First-principles data

Formula & Case & Theory & Remark & Result \\
\hline
wz-GaN:Zn,Zr with 12.5% Zn and 12.5% Zr as percentages of all cation sites & stress-free, one Ga36Zn6Zr6N48 SQS, homogeneous ferroelectric reversal along the path through the layered-hexagonal nonpolar reference & HSE06 on r²SCAN+rVV10 geometries & not checked against measurements & polarization switching barrier 310.8 meV per formula unit \\
Gd,F-codoped polar orthorhombic Hf0.5Zr0.5O2 (Pca2₁) with Gd on 6.25% of cation sites and F on 3.12% of anion sites & fully relaxed at zero stress, one Hf15Zr15Gd2O62F2 special quasirandom structure, uniform switching path that exchanges the polar and spacer layers & r²SCAN+rVV10 & not checked against measurements & polarization switching barrier 71.6 meV per formula unit; relative energy of the reversed state (initial state = 0, dopants not redistributed) 35.3 meV per formula unit; spontaneous polarization P_s (half the switched charge along c) 51.0 μC/cm2 \\
wurtzite ZnO with Li on 16.7% of the cation sites and B on 16.7% of the cation sites & stress-free, one quasi-random Zn32Li8B8O48 cell, lowest unconstrained path found for polarization reversal in 48 formula units & DFT (PBEsol) & not checked against measurements & polarization switching barrier 61.1 meV per formula unit \\
wz-AlN:Mg,Ta with 16.7% Mg and 8.33% Ta as percentages of all cation sites & (0001) film, ε_xx = ε_yy = +1%, single SQS cell (Al36Mg8Ta4N48), lowest unconstrained switching pathway found, 48 f.u. switched & HSE06 on r²SCAN+rVV10 geometries & not checked against measurements & polarization switching barrier 75.3 meV per formula unit \\
HfO2:La (Pca2₁, 6.25% cation-site substitution, 1.56% of O sites vacant for charge balance) & no applied stress, one quasirandom Hf30La2O63 supercell, single-domain homogeneous reversal by way of the T phase (P4_2/nmc) & HSE06 on r²SCAN+rVV10 geometries & not checked against measurements; the tetragonal structure is distorted & polarization switching barrier 62.1 meV per formula unit \\
ZrO2:(Y,Nb) in the polar Pca2₁ phase, on 6.25% and 6.25% of cation sites respectively & uniform cation-plane-crossing switching path through Pbcm (oxygen crosses), (001) film, ε_biax = 0%, one quasirandom Zr28Y2Nb2O64 cell & DFT (r2SCAN) & not checked against measurements & polarization switching barrier 138.8 meV per formula unit; relative energy of the reversed state (initial state = 0, dopants not redistributed) 0.6 meV per formula unit; spontaneous polarization P_s (half the switched charge along c) 68.4 μC/cm2 \\
Be,O-codoped wurtzite Al0.67Sc0.33N with 2.08% of the cation sites occupied by Be and 2.08% of the anion sites by O & stress-free, one Al31Sc16BeN47O SQS, homogeneous ferroelectric reversal along the path through the layered-hexagonal nonpolar reference & DFT (r2SCAN) & not checked against measurements & polarization switching barrier 96.4 meV per formula unit; relative energy of the reversed state (initial state = 0, dopants not redistributed) 1.1 meV per formula unit; spontaneous polarization P_s (half the switched charge along c) 110.7 μC/cm2 \\
Hf0.5Zr0.5O2:Ca (Pca2₁, 3.12% cation-site substitution, 1.56% of O sites vacant for charge balance) & (001) film, ε_xx = ε_yy = 0%, single SQS cell (Zr16Hf15CaO63), lowest unconstrained switching pathway found, 32 f.u. switched & DFT (LDA) & not checked against measurements & polarization switching barrier 36.3 meV per formula unit \\
polar orthorhombic (Pca21) ZrO2 with Ca on 9.38% of the cation sites and compensating vacancies on 4.69% of the O sites & stress-free, one quasi-random Zr29Ca3O61 cell, lowest unconstrained path found for polarization reversal in 32 formula units & DFT (LDA) & not checked against measurements; the polar phase is strongly distorted & polarization switching barrier 68.3 meV per formula unit \\
wurtzite Al0.67Sc0.33N with Gd on 8.33% of the cation sites & stress-free, one quasi-random Al28Sc16Gd4N48 cell, uniform polarization reversal through the layered hexagonal structure & DFT (LDA) & not checked against measurements & polarization switching barrier 67.3 meV per formula unit; relative energy of the reversed state (initial state = 0, dopants not redistributed) 5.2 meV per formula unit \\
polar orthorhombic (Pca21) ZrO2 with Ge on 6.25% of the cation sites & uniform cation-plane-crossing switching path through Pbcm (oxygen crosses), (001) film, ε_biax = 0%, one quasirandom Zr30Ge2O64 cell & DFT (PBEsol) & not checked against measurements & polarization switching barrier 149.4 meV per formula unit; relative energy of the reversed state (initial state = 0, dopants not redistributed) 0.4 meV per formula unit; spontaneous polarization P_s (half the switched charge along c) 76.1 μC/cm2 \\
ZrO2:Be (Pca2₁, 6.25% cation-site substitution, 3.12% of O sites vacant for charge balance) & cell relaxed to zero stress, single Zr30Be2O62 SQS, all units switched together through Pbcm, oxygen penetrating the cation planes & DFT (LDA) & not checked against measurements & polarization switching barrier 127.2 meV per formula unit; relative energy of the reversed state (initial state = 0, dopants not redistributed) 13.4 meV per formula unit; spontaneous polarization P_s (half the switched charge along c) 68.5 μC/cm2 \\